First-principles data

Calculations on ScInAl4N6 (Cm) ((001) in-plane biaxial strain of +1.5%) with PBE yield a lattice constant a of 5.746 Å, a lattice constant b of 9.994 Å, a lattice constant c of 5.091 Å, a density of 3.995 g/cm³, a mean distance to the nearest neighbour of 1.956 Å and a shortest distance from N to its first shell of neighbours of 1.908 Å.

With r2SCAN, we obtain for Ni2Cu3Al3 (C2/m) ((010) in-plane biaxial strain of +1.5%) a lattice constant a of 8.686 Å, a lattice constant b of 3.908 Å, a density of 6.491 g/cm³ and a mean distance to the nearest neighbour of 2.415 Å.